First-principles data

PBEsol gives K2Cd2STeSe in Cm, No. 8 (ε_biax = +1.5% in the (001) plane) an electron effective mass of 0.19 m_e.
r2SCAN gives Sr3HfTiMnO9 in P3m1 (on the lattice of Ba3HfTiMnO9) (remark: doubtful) an electron effective mass of 0.82 m_e.
r2SCAN predicts that scheelite-type barium tungstate (applied [001]–[110] shear of +2.25%) (remark: doubtful) has an electron effective mass of 1.72 m_e.
HSE06 predicts that Mg7SnO8 in R-3m has an electron effective mass of 0.57 m_e.
MS2 gives lithium aluminum oxide in P6_3/mmc, No. 194 an electron effective mass of 0.47 m_e.
r2SCAN gives ScBiO3 in Cc, No. 9 (uniaxially strained by -0.75% along [001]) an electron effective mass of 0.50 m_e.
LDA predicts that As2S2Se in R-3m, No. 166 (lattice fixed to that of Sc2S2Se) has an electron effective mass of 0.15 m_e.
rVV10 predicts that tetragonal pentaerythritol (C5H12O4) (pressurized to 6 GPa) has an electron effective mass of 0.81 m_e.
MS0 predicts that KGeBiI6 in P312, No. 149 has an electron effective mass of 0.60 m_e.
PBEsol gives InAl3SbAs3 in P3m1, No. 156 (ε_biax = +2% in the (0001) plane) an electron effective mass of 0.07 m_e.
HSE06 predicts that LuAlH6 in R-3m, No. 166 (pressurized to 6 GPa) has an electron effective mass of 0.28 m_e.
r2SCAN gives Rb2Cu2TiS4 in P4_2/mcm, No. 132 an electron effective mass of 0.93 m_e.